Simulation summary

[r2SCAN] a-InGaZnO₄ obtained at a quenching rate of 3 K ps⁻¹, O atom (bonded to 1 Ga and 2 Zn at 1.87 to 1.95 Å), defect-free, quenched sample 8 (remark: such values missed their lab check; a learned potential made the glass): quadrupole coupling C_Q of ¹⁷O = -3.75 MHz, field-gradient asymmetry η = 0.82